{"formula": "Cu₃VSSe₃", "sg": "R3m, No. 160", "xc": "hybrid DFT (HSE06)", "c33 [GPa]": 56.69, "c44 [GPa]": 24.62, "Poisson's ratio from the Hill-averaged bulk and shear moduli": 0.248, "longitudinal sound speed in the polycrystalline material [km s⁻¹]": 3.607, "aggregate shear-wave velocity VS [km s⁻¹]": 2.089, "ΘD (elastic) [K]": 246.1}
{"formula": "Hf₅Zn₄Al", "sg": "P4/mmm, No. 123", "xc": "hybrid DFT (HSE06)", "c33 [GPa]": 130.3, "c44 [GPa]": 85.27, "Poisson's ratio from the Hill-averaged bulk and shear moduli": 0.338, "longitudinal sound speed in the polycrystalline material [km s⁻¹]": 4.022, "aggregate shear-wave velocity VS [km s⁻¹]": 1.992, "ΘD (elastic) [K]": 253.3}
{"formula": "YHfZr₆Cu₄", "sg": "I4mm, No. 107", "xc": "DFT (PBEsol)", "c33 [GPa]": 152.0, "c44 [GPa]": 62.06, "Poisson's ratio from the Hill-averaged bulk and shear moduli": 0.307, "longitudinal sound speed in the polycrystalline material [km s⁻¹]": 4.751, "aggregate shear-wave velocity VS [km s⁻¹]": 2.507, "ΘD (elastic) [K]": 312.3}
{"formula": "NbSiSe", "sg": "P4/nmm", "xc": "rev-vdW-DF2", "c33 [GPa]": 49.99, "c44 [GPa]": 17.05, "Poisson's ratio from the Hill-averaged bulk and shear moduli": 0.234}
{"formula": "MgY₂S₃", "sg": "P3̄m1, No. 164", "xc": "HSE03", "c33 [GPa]": 136.8, "c44 [GPa]": 61.38, "Poisson's ratio from the Hill-averaged bulk and shear moduli": 0.273, "longitudinal sound speed in the polycrystalline material [km s⁻¹]": 6.023, "aggregate shear-wave velocity VS [km s⁻¹]": 3.366, "ΘD (elastic) [K]": 411.3}
{"formula": "La₃CuPbS₇", "sg": "P6₃, No. 173", "xc": "hybrid DFT (HSE06)", "c33 [GPa]": 41.07, "c44 [GPa]": 31.01, "Poisson's ratio from the Hill-averaged bulk and shear moduli": 0.304, "longitudinal sound speed in the polycrystalline material [km s⁻¹]": 3.791, "aggregate shear-wave velocity VS [km s⁻¹]": 2.012, "ΘD (elastic) [K]": 232.5}
{"formula": "Ta4Mo", "sg": "R-3m", "xc": "DFT (PBEsol)", "c33 [GPa]": 333.6, "c44 [GPa]": 78.60, "Poisson's ratio from the Hill-averaged bulk and shear moduli": 0.352, "longitudinal sound speed in the polycrystalline material [km s⁻¹]": 4.467, "aggregate shear-wave velocity VS [km s⁻¹]": 2.135, "ΘD (elastic) [K]": 277.5}
{"formula": "Sr₅Bi₂OTe", "sg": "P4/mmm, No. 123", "case": "same cell size and shape as Sr₅Bi₂OSe", "xc": "hybrid DFT (HSE06)", "c33 [GPa]": 89.41, "c44 [GPa]": 18.75, "Poisson's ratio from the Hill-averaged bulk and shear moduli": 0.256, "longitudinal sound speed in the polycrystalline material [km s⁻¹]": 3.739, "aggregate shear-wave velocity VS [km s⁻¹]": 2.142, "ΘD (elastic) [K]": 222.8}